Computed values

ordered ReS0.5Te1.5 [No. 2] | PET-OMAD-S+D3(BJ) (machine-learned potential) | heat of formation -0.23 eV/atom
FeNi4Al3 [Cmmm] | GGA-PBEsol (remark: not the ground state) | heat of formation -0.50 eV/atom
In2S3Te2 [No. 12] | rev-vdW-DF2 | heat of formation -0.31 eV/atom
Cd3Hg2Te5 [Imm2] | PET-OMat-S (machine-learned potential) | heat of formation -0.34 eV/atom
S8Sn3Ta [No. 12] | r2SCAN+D3(BJ) | heat of formation -0.73 eV/atom
BaMgAuZn [R3m] | DFT-LDA (remark: doubtful: it includes the strain energy of another functional's geometry) | heat of formation -0.42 eV/atom
GaNi4Pt4 [No. 139] | DFT-LDA (remark: doubtful: it includes the strain energy of another functional's geometry) | heat of formation -0.22 eV/atom
Ca2SrTe3 [No. 71] | r2SCAN+D3(BJ) | heat of formation -1.98 eV/atom
AgMoPt2 [No. 123] | GGA-PBEsol | heat of formation -0.25 eV/atom
Ag6Al2Cu3Sn4 [No. 12] | r2SCAN+D3(BJ) | heat of formation 0.17 eV/atom
GeIn5S4 [No. 87] | GGA-PBEsol | heat of formation -0.40 eV/atom
Ag3AuK4S8Zr2 [No. 5] | GGA-PBEsol | heat of formation -1.02 eV/atom
Ag3NaS2Se2Zr [No. 35] | GGA-PBEsol | heat of formation -0.73 eV/atom
GeMn3Nb2 [No. 194] | DFT-LDA (remark: doubtful: it includes the strain energy of another functional's geometry) | heat of formation -0.24 eV/atom
CoGa2Mg [No. 14] | HSE (remark: doubtful: it includes the strain energy of another functional's geometry) | heat of formation -0.15 eV/atom
Ga3AlN2P2 [R3m] | PET-OMAD-S (machine-learned potential) | heat of formation -0.34 eV/atom